According to DFT (r2SCAN), cubic Ga4Rh4Ba3 (I-43m) has a unscreened plasma energy of free electrons of 3.01 eV, a lowest plasmon of 10.74 eV, a plasmonic quality −ε1/ε2 at 633 nm of 0.41, a sunlight absorbed by an opaque piece of 46 %, a daylight through a 10 nm film of 40 % and a mean interband ε2 from 800 to 2500 nm of 31.
At the DFT (r2SCAN) level, VW4Mo4 (Fmmm) shows a bulk modulus of 287 GPa.
At the DFT (r2SCAN) level, orthorhombic PtRh6Mo2 (Fmmm) shows an electrons per atom (filled shells, Mo 4d) of 5.0, a band centre from the Fermi level (filled shells, Mo 4d) of -3.16 eV, an electrons per atom (filled shells, Rh 4d) of 8.2, a band centre from the Fermi level (filled shells, Rh 4d) of -2.92 eV, an electrons per atom (filled shells, Pt 5d) of 8.8 and a band centre from the Fermi level (filled shells, Pt 5d) of -4.36 eV.
At the r²SCAN shifted to the HSE06 gap level, orthorhombic KCdF3 (Pnma) shows an onset of direct absorption at 1 per μm of 6.88 eV, a calculated onset above band gap of 1.46 eV, an onset of direct absorption at 10 per μm of 7.20 eV, a direct absorption at 589 nm of 0.00 per μm and an efficiency of an ideal solar cell 0.5 μm thick by direct absorption of 0.0 %.
At the r²SCAN+rVV10 level, monoclinic LaAtCl2 (P21/m) shows an electron density of states mass of 17 m_e, an effective density of conduction states at 300 K of 1.7e+21 per cm³, a distance to the next conduction band of 0.00 eV, a hole mass of 1.5 m_e, a hole density of states mass of 3.4 m_e and an effective density of valence states at 300 K of 1.5e+20 per cm³.
At the DFT (r2SCAN) level, orthorhombic Cu3YSr2O7 (Pmmm) shows a bulk modulus of 140 GPa.
According to r²SCAN+rVV10, orthorhombic Th3GeSe2 (Immm) has a formation energy of -1.53 eV/atom.
At the DFT (r2SCAN) level, Sc3SiSe (P21/m) shows a magnetic moment of 0.11 μB/atom.